r2SCAN on HSE06 geometries run on wurtzite AlN (space group P63mc), Ca on Al's site next to Si on Al's site, charge +1, spin 1/2, about C1 symmetry, nucleus: Al with 4 N at 1.86 to 1.90 Å, 1.9 Å from the atom with the most spin, the higher in isotropic coupling's size of 2 such finished: aluminum-27 nuclear quadrupole coupling eQV_zz/h = 5.49 MHz, N↑ − N↓ in the atom's Voronoi cell = -0.006 electrons
r2SCAN on HSE06 geometries run on theta-aluminium oxide, Ga substituting for Al next to N substituting for O, charge 0, spin 1/2, on the Al site with 4 O at a mean 1.77 Å and the O site with 3 Al at a mean 1.79 Å, about C1 symmetry, nucleus: Al with 5 O at 1.88 to 2.02 Å and 1 N at 1.90 Å, 1.9 Å from the atom with the most spin finished: aluminum-27 nuclear quadrupole coupling eQV_zz/h = -7.65 MHz, N↑ − N↓ in the atom's Voronoi cell = -0.004 electrons